Calculated properties

DFT (r2SCAN) predicts that cleavage fracture on a (0001) plane decorated with Li_Ru substitutional defects in Ru (P6_3/mmc, No. 194) (1 Li per 4 primitive in-plane unit cells (planar density 3.95 × 10¹⁴ cm⁻²), electrically neutral cell, fracture plane between layers initially 2.13 Å apart) has a traction at a rigid opening displacement of 2.2 Å of 7.36 GPa.
DFT (PBEsol) gives cleavage fracture on a (0001) plane decorated with Ru_Co substitutional defects in Co (P6_3/mmc, No. 194) (1 Ru per 4 primitive in-plane unit cells (planar density 4.78 × 10¹⁴ cm⁻²), electrically neutral cell, fracture plane between layers initially 1.98 Å apart) a traction at a rigid opening displacement of 0.25 Å of 28.1 GPa, a traction at a rigid opening displacement of 0.45 Å of 35.5 GPa, a traction at a rigid opening displacement of 0.54 Å of 36.0 GPa, a traction at a rigid opening displacement of 0.65 Å of 35.4 GPa, a traction at a rigid opening displacement of 0.9 Å of 30.6 GPa and a traction at a rigid opening displacement of 1.4 Å of 18.1 GPa.
DFT (r2SCAN) gives decohesion between adjacent (110) planes in TiC (Fm-3m, No. 225) (separated between two adjacent mixed Ti–C layers, originally 1.53 Å apart) a traction at a rigid opening displacement of 0.15 Å of 28.9 GPa, a traction at a rigid opening displacement of 0.3 Å of 45.3 GPa, a traction at a rigid opening displacement of 0.45 Å of 52.7 GPa, a traction at a rigid opening displacement of 0.6 Å of 54.2 GPa, a traction at a rigid opening displacement of 0.8 Å of 51.1 GPa and a traction at a rigid opening displacement of 1.05 Å of 43.4 GPa.
DFT (r2SCAN) predicts that decohesion between adjacent (110) planes in Rh (Fm-3m, No. 225) (cleaved between atomic layers spaced 1.34 Å apart) (remark: r2SCAN probably overstates the clean faces' magnetism) has a traction at a rigid opening displacement of 1.05 Å of 26.4 GPa, a traction at a rigid opening displacement of 1.4 Å of 20.1 GPa, a traction at a rigid opening displacement of 1.9 Å of 12.1 GPa, a traction at a rigid opening displacement of 2.6 Å of 5.36 GPa and a traction at a rigid opening displacement of 3.6 Å of 1.44 GPa.
DFT (r2SCAN) predicts that cleavage through a sheet of interstitial C in the (111) plane of Al (Fm-3m) (3.63 C per nm² or 1 per 4 primitive cells of the plane, neutral cell, cut between atomic planes 2.30 Å apart) has a traction at a rigid opening displacement of 0.25 Å of 11.1 GPa, a traction at a rigid opening displacement of 0.45 Å of 14.4 GPa, a traction at a rigid opening displacement of 0.55 Å of 14.7 GPa, a traction at a rigid opening displacement of 0.65 Å of 14.6 GPa, a traction at a rigid opening displacement of 0.9 Å of 13.0 GPa and a traction at a rigid opening displacement of 1.4 Å of 7.86 GPa.
DFT (r2SCAN) predicts that cleavage on the (310) plane of Cu (Fm-3m) (cut between atomic planes 0.56 Å apart) has a traction at a rigid opening displacement of 1.4 Å of 14.7 GPa, a traction at a rigid opening displacement of 1.9 Å of 9.09 GPa, a traction at a rigid opening displacement of 2.6 Å of 4.13 GPa and a traction at a rigid opening displacement of 3.6 Å of 1.20 GPa.
DFT (r2SCAN) gives cleavage fracture on a (100) plane decorated with In_Si substitutional defects in Si (Fd-3m, No. 227) (1 In per 4 primitive in-plane unit cells (planar density 1.69 × 10¹⁴ cm⁻²), electrically neutral cell, fracture plane between layers initially 1.36 Å apart) a traction at a rigid opening displacement of 0.25 Å of 17.5 GPa, a traction at a rigid opening displacement of 0.45 Å of 25.8 GPa, a traction at a rigid opening displacement of 0.65 Å of 28.5 GPa, a traction at a rigid opening displacement of 0.9 Å of 25.9 GPa, a traction at a rigid opening displacement of 1.4 Å of 16.8 GPa and a traction at a rigid opening displacement of 2.2 Å of 6.10 GPa.
DFT (r2SCAN) predicts that (10-10) cleavage through a layer of interstitial H in AlN (P6_3mc, No. 186) (wurtzite, 12.95 H atoms/nm² (2 per primitive surface cell), charge-neutral supercell, cleaved across an interlayer spacing of 1.79 Å, both faces terminated by Al and N) (remark: the guests' form in the crystal is probably only metastable) has a traction at a rigid opening displacement of 0.25 Å of 29.8 GPa, a traction at a rigid opening displacement of 0.45 Å of 34.6 GPa, a traction at a rigid opening displacement of 0.65 Å of 32.7 GPa, a traction at a rigid opening displacement of 0.9 Å of 26.7 GPa, a traction at a rigid opening displacement of 1.4 Å of 14.4 GPa and a traction at a rigid opening displacement of 2.2 Å of 4.60 GPa.
DFT (r2SCAN) predicts that decohesion between adjacent (111) planes in TiN (Fm-3m, No. 225) (complementary N- and Ti-terminated surfaces, initial interplanar distance 1.22 Å at the cleavage plane) (remark: r2SCAN probably overstates the clean faces' magnetism) has a traction at a rigid opening displacement of 1.05 Å of 58.5 GPa, a traction at a rigid opening displacement of 1.4 Å of 39.3 GPa, a traction at a rigid opening displacement of 1.9 Å of 19.6 GPa, a traction at a rigid opening displacement of 2.6 Å of 7.77 GPa and a traction at a rigid opening displacement of 3.6 Å of 2.23 GPa.